compound & case & method & remark & result \\
\hline
V_O in a-In-Ga-Zn-O (In:Ga:Zn = 5:1:6) & 162-atom supercell, sample 7 & HSE06 + transition-state theory with r²SCAN prefactors & a learned potential made the glass; not checked against measurements; the highest saddle's energy is only estimated; corrected for the glass's own relaxation & lg(D / cm² s⁻¹) at 100 °C for q = +2 -18.9; lg(D / cm² s⁻¹) at 200 °C for q = +2 -15.2; lg(D / cm² s⁻¹) at 300 °C for q = +2 -12.7; lg(D / cm² s⁻¹) at 400 °C for q = +2 -11.1 \\
interstitial H in amorphous InGaZnO4 of low density (5.53 g/cm³) & mean over samples & r²SCAN + transition-state theory & a learned potential made the glass; the activation energy is too high, to judge by measurements & log₁₀(D / cm² s⁻¹) at 100 °C for E$_{F}$ = E$_{CBM}$, including trapping at q = -1 -18.8; log₁₀(D / cm² s⁻¹) at 200 °C for E$_{F}$ = E$_{CBM}$, including trapping at q = -1 -15.2; log₁₀(D / cm² s⁻¹) at 300 °C for E$_{F}$ = E$_{CBM}$, including trapping at q = -1 -12.9; log₁₀(D / cm² s⁻¹) at 400 °C for E$_{F}$ = E$_{CBM}$, including trapping at q = -1 -11.2 \\
V_O in a-In-Ga-Zn-O (In:Ga:Zn = 3:1:2) & 168-atom supercell, sample 4 & r²SCAN + transition-state theory & a learned potential made the glass; not checked against measurements; corrected for the glass's own relaxation & log₁₀(D / cm² s⁻¹) at 100 °C for E$_{F}$ = E$_{CBM}$, including trapping at q = 0 -21.3; log₁₀(D / cm² s⁻¹) at 200 °C for E$_{F}$ = E$_{CBM}$, including trapping at q = 0 -16.8; log₁₀(D / cm² s⁻¹) at 300 °C for E$_{F}$ = E$_{CBM}$, including trapping at q = 0 -13.9; log₁₀(D / cm² s⁻¹) at 400 °C for E$_{F}$ = E$_{CBM}$, including trapping at q = 0 -11.9 \\
H_i in a-In-Zn-O (In:Zn = 2:1) & 168-atom supercell, sample 3 & HISS + transition-state theory with r²SCAN prefactors & a learned potential made the glass; the activation energy is too high, to judge by measurements & lg(D / cm² s⁻¹) at 100 °C for q = +1 -25.9; lg(D / cm² s⁻¹) at 200 °C for q = +1 -20.8; lg(D / cm² s⁻¹) at 300 °C for q = +1 -17.5; lg(D / cm² s⁻¹) at 400 °C for q = +1 -15.2 \\
an O vacancy in amorphous In-Ga-Zn oxide (In:Ga:Zn = 3:1:1) & 168-atom sample no. 5 & HSE06 (relaxed in HSE06) + transition-state theory with r²SCAN prefactors & a learned potential made the glass; not checked against measurements; corrected for the glass's own relaxation & log₁₀(D / cm² s⁻¹) at 100 °C for E$_{F}$ = E$_{CBM}$, including trapping at q = 0 -13.8; log₁₀(D / cm² s⁻¹) at 200 °C for E$_{F}$ = E$_{CBM}$, including trapping at q = 0 -11.4; log₁₀(D / cm² s⁻¹) at 300 °C for E$_{F}$ = E$_{CBM}$, including trapping at q = 0 -9.9; log₁₀(D / cm² s⁻¹) at 400 °C for E$_{F}$ = E$_{CBM}$, including trapping at q = 0 -8.8 \\
H at an interstitial site in a-Ga$_{2}$O$_{3}$ & 180-atom supercell, sample 6 & HSE06 (relaxed in HSE06) + transition-state theory with r²SCAN prefactors & a learned potential made the glass; the activation energy is too high, to judge by measurements & log₁₀(D / cm² s⁻¹) at 100 °C for E$_{F}$ = E$_{CBM}$, including trapping at q = -1 -23.1; log₁₀(D / cm² s⁻¹) at 200 °C for E$_{F}$ = E$_{CBM}$, including trapping at q = -1 -18.7; log₁₀(D / cm² s⁻¹) at 300 °C for E$_{F}$ = E$_{CBM}$, including trapping at q = -1 -15.8; log₁₀(D / cm² s⁻¹) at 400 °C for E$_{F}$ = E$_{CBM}$, including trapping at q = -1 -13.7 \\
H_i defect in amorphous In-Ga-Zn oxide, cation ratio In:Ga:Zn = 1:4:1 & 174-atom supercell, sample 1 & HSE06 (relaxed in HSE06) + transition-state theory with r²SCAN prefactors & a learned potential made the glass; the activation energy is too high, to judge by measurements & lg(D / cm² s⁻¹) at 100 °C for q = +1 -17.4; lg(D / cm² s⁻¹) at 200 °C for q = +1 -14.1; lg(D / cm² s⁻¹) at 300 °C for q = +1 -11.9; lg(D / cm² s⁻¹) at 400 °C for q = +1 -10.5 \\
H_i defect in amorphous In-Ga-Zn oxide, cation ratio In:Ga:Zn = 4:2:3 & 168-atom supercell, sample 5 & DD-PBE0 + transition-state theory with r²SCAN prefactors & a learned potential made the glass; the activation energy is too high, to judge by measurements & lg(D / cm² s⁻¹) at 100 °C for q = +1 -20.3; lg(D / cm² s⁻¹) at 200 °C for q = +1 -16.1; lg(D / cm² s⁻¹) at 300 °C for q = +1 -13.3; lg(D / cm² s⁻¹) at 400 °C for q = +1 -11.3 \\
oxygen vacancy in amorphous Ga–Zn–O (Ga:Zn = 5:1) & 174-atom supercell, sample 6 & r²SCAN + transition-state theory & a learned potential made the glass; not checked against measurements & log₁₀(D / cm² s⁻¹) at 100 °C for E$_{F}$ = E$_{CBM}$, including trapping at q = 0 -27.9; log₁₀(D / cm² s⁻¹) at 200 °C for E$_{F}$ = E$_{CBM}$, including trapping at q = 0 -21.9; log₁₀(D / cm² s⁻¹) at 300 °C for E$_{F}$ = E$_{CBM}$, including trapping at q = 0 -18.1; log₁₀(D / cm² s⁻¹) at 400 °C for E$_{F}$ = E$_{CBM}$, including trapping at q = 0 -15.4 \\
an O vacancy in amorphous In-Ga-Zn oxide (In:Ga:Zn = 2:3:1) & 174-atom sample no. 1 & HSE06 (relaxed in HSE06) + transition-state theory with r²SCAN prefactors & a learned potential made the glass; not checked against measurements & log₁₀(D / cm² s⁻¹) at 100 °C for E$_{F}$ = E$_{CBM}$, including trapping at q = 0 -23.8; log₁₀(D / cm² s⁻¹) at 200 °C for E$_{F}$ = E$_{CBM}$, including trapping at q = 0 -18.9; log₁₀(D / cm² s⁻¹) at 300 °C for E$_{F}$ = E$_{CBM}$, including trapping at q = 0 -15.7; log₁₀(D / cm² s⁻¹) at 400 °C for E$_{F}$ = E$_{CBM}$, including trapping at q = 0 -13.6 \\
an O vacancy in amorphous Ga-Zn oxide (Ga:Zn = 1:5) & 150-atom sample no. 2 & HSE06 (relaxed in HSE06) + transition-state theory with r²SCAN prefactors & a learned potential made the glass; not checked against measurements & log₁₀(D / cm² s⁻¹) at 100 °C for E$_{F}$ = E$_{CBM}$, including trapping at q = 0 -28.6; log₁₀(D / cm² s⁻¹) at 200 °C for E$_{F}$ = E$_{CBM}$, including trapping at q = 0 -22.8; log₁₀(D / cm² s⁻¹) at 300 °C for E$_{F}$ = E$_{CBM}$, including trapping at q = 0 -18.9; log₁₀(D / cm² s⁻¹) at 400 °C for E$_{F}$ = E$_{CBM}$, including trapping at q = 0 -16.3 \\
oxygen vacancy in amorphous In–Ga–O (In:Ga = 3:1) & averaged across samples & HSE06 (relaxed in HSE06) + transition-state theory with r²SCAN prefactors & a learned potential made the glass; not checked against measurements & lg(D / cm² s⁻¹) at 100 °C for q = +2 -20.6; lg(D / cm² s⁻¹) at 200 °C for q = +2 -16.5; lg(D / cm² s⁻¹) at 300 °C for q = +2 -13.8; lg(D / cm² s⁻¹) at 400 °C for q = +2 -12.0 \\
interstitial H in amorphous In-Ga-Zn oxide (In:Ga:Zn = 1:3:2) & 168-atom sample no. 7 & HSE06 + transition-state theory with r²SCAN prefactors & a learned potential made the glass; the activation energy is too high, to judge by measurements & log₁₀(D / cm² s⁻¹) at 100 °C for E$_{F}$ = E$_{CBM}$, including trapping at q = -1 -16.2; log₁₀(D / cm² s⁻¹) at 200 °C for E$_{F}$ = E$_{CBM}$, including trapping at q = -1 -13.1; log₁₀(D / cm² s⁻¹) at 300 °C for E$_{F}$ = E$_{CBM}$, including trapping at q = -1 -11.2; log₁₀(D / cm² s⁻¹) at 400 °C for E$_{F}$ = E$_{CBM}$, including trapping at q = -1 -9.8 \\
V_O in a-In-Ga-Zn-O (In:Ga:Zn = 2:1:3) & 162-atom supercell, sample 6 & DD-PBE0 + transition-state theory with r²SCAN prefactors & a learned potential made the glass; not checked against measurements & lg(D / cm² s⁻¹) at 100 °C for q = +2 -19.1; lg(D / cm² s⁻¹) at 200 °C for q = +2 -15.3; lg(D / cm² s⁻¹) at 300 °C for q = +2 -12.9; lg(D / cm² s⁻¹) at 400 °C for q = +2 -11.3 \\
V_O in a-In-Ga-Zn-O (In:Ga:Zn = 1:2:1) & 171-atom supercell, sample 5 & HISS + transition-state theory with r²SCAN prefactors & a learned potential made the glass; not checked against measurements; corrected for the glass's own relaxation & lg(D / cm² s⁻¹) at 100 °C for q = +2 -25.0; lg(D / cm² s⁻¹) at 200 °C for q = +2 -19.9; lg(D / cm² s⁻¹) at 300 °C for q = +2 -16.6; lg(D / cm² s⁻¹) at 400 °C for q = +2 -14.2 \\
V_O in a-In-Ga-Zn-O (In:Ga:Zn = 10:1:1) & averaged across samples & HSE06 + transition-state theory with r²SCAN prefactors & a learned potential made the glass; not checked against measurements & lg(D / cm² s⁻¹) at 100 °C for q = +2 -18.9; lg(D / cm² s⁻¹) at 200 °C for q = +2 -15.2; lg(D / cm² s⁻¹) at 300 °C for q = +2 -12.9; lg(D / cm² s⁻¹) at 400 °C for q = +2 -11.3 \\
H_i in a-Ga-Zn-O (Ga:Zn = 1:2) & 156-atom supercell, sample 1 & r²SCAN + transition-state theory & a learned potential made the glass; the activation energy is too high, to judge by measurements & log₁₀(D / cm² s⁻¹) at 100 °C for E$_{F}$ = E$_{CBM}$, including trapping at q = -1 -17.6; log₁₀(D / cm² s⁻¹) at 200 °C for E$_{F}$ = E$_{CBM}$, including trapping at q = -1 -14.4; log₁₀(D / cm² s⁻¹) at 300 °C for E$_{F}$ = E$_{CBM}$, including trapping at q = -1 -12.2; log₁₀(D / cm² s⁻¹) at 400 °C for E$_{F}$ = E$_{CBM}$, including trapping at q = -1 -10.8 \\
H_i defect in amorphous In-Ga-Zn oxide, cation ratio In:Ga:Zn = 2:1:1 & 171-atom supercell, sample 3 & HSE06 (relaxed in HSE06) + transition-state theory with r²SCAN prefactors & a learned potential made the glass; the activation energy is too high, to judge by measurements & lg(D / cm² s⁻¹) at 100 °C for q = +1 -19.7; lg(D / cm² s⁻¹) at 200 °C for q = +1 -15.5; lg(D / cm² s⁻¹) at 300 °C for q = +1 -12.8; lg(D / cm² s⁻¹) at 400 °C for q = +1 -11.0 \\
H_i in a-Ga-Zn-O (Ga:Zn = 2:1) & 168-atom supercell, sample 3 & r²SCAN + transition-state theory & a learned potential made the glass; the activation energy is too high, to judge by measurements & lg(D / cm² s⁻¹) at 100 °C for q = +1 -18.5; lg(D / cm² s⁻¹) at 200 °C for q = +1 -14.9; lg(D / cm² s⁻¹) at 300 °C for q = +1 -12.6; lg(D / cm² s⁻¹) at 400 °C for q = +1 -11.0 \\
V_O in a-In-Ga-Zn-O (In:Ga:Zn = 1:1:4) & 156-atom supercell, sample 6 & DD-PBE0 + transition-state theory with r²SCAN prefactors & a learned potential made the glass; not checked against measurements; corrected for the glass's own relaxation & log₁₀(D / cm² s⁻¹) at 100 °C for E$_{F}$ = E$_{CBM}$, including trapping at q = 0 -26.2; log₁₀(D / cm² s⁻¹) at 200 °C for E$_{F}$ = E$_{CBM}$, including trapping at q = 0 -20.9; log₁₀(D / cm² s⁻¹) at 300 °C for E$_{F}$ = E$_{CBM}$, including trapping at q = 0 -17.5; log₁₀(D / cm² s⁻¹) at 400 °C for E$_{F}$ = E$_{CBM}$, including trapping at q = 0 -15.1 \\
H_i in a-In-Zn-O (In:Zn = 1:3) & 153-atom supercell, sample 5 & HSE06 (relaxed in HSE06) + transition-state theory with r²SCAN prefactors & a learned potential made the glass; the activation energy is too high, to judge by measurements; the highest saddle's energy is only estimated & lg(D / cm² s⁻¹) at 100 °C for q = +1 -19.5; lg(D / cm² s⁻¹) at 200 °C for q = +1 -15.7; lg(D / cm² s⁻¹) at 300 °C for q = +1 -13.3; lg(D / cm² s⁻¹) at 400 °C for q = +1 -11.5 \\
an O vacancy in amorphous In-Ga-Zn oxide (In:Ga:Zn = 1:3:6) & 154-atom sample no. 4 & HSE06 + transition-state theory with r²SCAN prefactors & a learned potential made the glass; not checked against measurements; corrected for the glass's own relaxation & log₁₀(D / cm² s⁻¹) at 100 °C for E$_{F}$ = E$_{CBM}$, including trapping at q = 0 -17.8; log₁₀(D / cm² s⁻¹) at 200 °C for E$_{F}$ = E$_{CBM}$, including trapping at q = 0 -14.2; log₁₀(D / cm² s⁻¹) at 300 °C for E$_{F}$ = E$_{CBM}$, including trapping at q = 0 -11.9; log₁₀(D / cm² s⁻¹) at 400 °C for E$_{F}$ = E$_{CBM}$, including trapping at q = 0 -10.2 \\
interstitial H in amorphous In-Zn oxide (In:Zn = 5:1) & 174-atom sample no. 4 & r²SCAN + transition-state theory & a learned potential made the glass; the activation energy is too high, to judge by measurements & lg(D / cm² s⁻¹) at 100 °C for q = +1 -18.9; lg(D / cm² s⁻¹) at 200 °C for q = +1 -15.3; lg(D / cm² s⁻¹) at 300 °C for q = +1 -12.9; lg(D / cm² s⁻¹) at 400 °C for q = +1 -11.2 \\
H_i in a-In-Zn-O (In:Zn = 1:2) & 156-atom supercell, sample 1 & HSE06 + transition-state theory with r²SCAN prefactors & a learned potential made the glass; the activation energy is too high, to judge by measurements & lg(D / cm² s⁻¹) at 100 °C for q = +1 -16.4; lg(D / cm² s⁻¹) at 200 °C for q = +1 -13.2; lg(D / cm² s⁻¹) at 300 °C for q = +1 -11.2; lg(D / cm² s⁻¹) at 400 °C for q = +1 -9.7 \\